Simulation summary

[PBEsol] zirconium molybdenum silicide (Zr₂MoSi₂) [P4/mbm, no. 127], substitutional In impurity at the Si site, 1 in 12: substitution energy E_sub = 2.5 eV
[PBEsol] LaAgSeSO₈ [P3m1, no. 156]: formation energy = -1.6 eV atom⁻¹
[HSEsol+SOC] lanthanum iridium germanide (LaIrGe) [P2₁3, no. 198], (001) face, 12.9 Å film: D(E) averaged from about 0.2 eV below to about 0.2 eV above E_F = 0.412 states/eV per atom
[LDA] Mg-Y-Al compound MgYAl₄ [Immm, no. 71], (100) face, 4.5 Å film (remark: doubtful: it includes the strain energy of another functional's geometry): surface formation energy = 1.2 J m-2
[SevenNet-l3i5 (machine-learned potential)] CaMgCu [P-62m] (remark: without LO-TO splitting): maximum zone-center phonon frequency (no LO-TO splitting) = 215 cm^-1
[HSEsol] zinc-blende InAs [F-43m], Cl substituting for As, 1 in 16: calculated largest spacing between adjacent energy levels near the Fermi level = 0.202 eV, calculated E_LUMO − E_HOMO = 0.000 eV [observed: undoped InAs (F-43m): band gap 0.35 eV (bulk)]
[PBEsol+DMFT] Ru-Co-Ni compound RuCo₂Ni [P6̄m2, no. 187]: largest long-lived d-shell local moment in the paramagnetic state = 0.664 μB, largest instantaneous d-shell magnetic moment = 1.609 μB
[HSE06] Rh-Ni compound Rh₄Ni [I4/m, no. 87]: D(E) averaged from about 0.2 eV below to about 0.2 eV above E_F = 1.040 states/eV per atom
[rVV10] titanium tin selenide (TiSnSe₄) [P2/c, no. 13], substitutional Te impurity at the Se site (next to 2 Sn and 1 Ti), 12.5% Te: D(E) averaged from about 0.4 eV below to about 0.4 eV above E_F = 0.440 states/eV per atom
[vdW-DF2] Cu6MnWSe8 [P-4m2], neutral Se-on-Cu antisite (site 2 of 3), 32-atom cell, from the pure elements (remark: doubtful: it includes the strain energy of another functional's geometry): formation enthalpy = 2.0 eV
[HSE03] chromium titanium hafnium nitride (CrTiHfN₃) [P3m1, no. 156], (112̄0) face, 7.7 Å film (remark: not the ground state): calculated VBM–CBM gap = 0.0 eV
[HSE06] Ti-Al compound TiAl₃ [I4/mmm, no. 139]: D(E) averaged from about 0.4 eV below to about 0.4 eV above E_F = 0.288 states/eV per atom
[r2SCAN] Ta3Ru [Fm-3m], (110) surface, 6.8 Å film: surface formation energy = 2.8 J m-2
[r2SCAN+rVV10] Ca₃Mn₆S₂I₁₆ [P1, no. 1], far pair: total magnetization of the cell = 28 μB, maximum local spin moment = 4.624 μB, pairwise interaction energy ΔE_int (positive = repulsive) = -0.215 eV
[PBEsol] calcium nickel oxide (CaNiO₃) [I4/mcm, no. 140] (remark: doubtful; without LO-TO splitting): maximum zone-center phonon frequency (no LO-TO splitting) = 656 cm^-1
[PBEsol] BaSbO2Cl [Cmcm]: formation energy = -2.2 eV atom⁻¹
[vdW-DF2] BaAl4Se7 [Pc], neutral Se interstitial, 24-atom cell, from the pure elements (remark: doubtful: it includes the strain energy of another functional's geometry): formation enthalpy = 2.0 eV
[HSE06] Sr-Mg-Pt-Ga compound SrMg₂PtGa, (100)-cut slab, about 9 Å thick, with In for the outermost Ga (remark: doubtful): electron work function = 3.4 eV
[PBEsol] Mg-Cu-Al compound MgCu₆Al [Amm2, no. 38]: calculated VBM–CBM gap = 0.0 eV
[MS-B86bl] khatyrkite (Al₂Cu), substitutional Nb impurity at the Cu site, 25% Nb: D(E) averaged from about 0.4 eV below to about 0.4 eV above E_F = 0.410 states/eV per atom
[PBEsol] Ga₄AlP₄Sb [Cm, no. 8], (010) face, 7.9 Å film: ionization potential = 5.2 eV
[HISS] Sr-Ag-Ga-Sn compound SrAg₂GaSn [Imm2, no. 44]: D(E) averaged from about 0.4 eV below to about 0.4 eV above E_F = 0.352 states/eV per atom
[HSE06] barium cobalt germanide (BaCo₂Ge₂) [I4/mmm, no. 139], (100) face, 4.0 Å film (remark: doubtful: it includes the strain energy of another functional's geometry): surface formation energy = 0.8 J m-2
[GAM] vanadium aluminum carbide (V₄AlC₂) [Cmcm, no. 63], substitutional B impurity at the C site, 1 in 12: D(E) averaged from about 0.4 eV below to about 0.4 eV above E_F = 0.659 states/eV per atom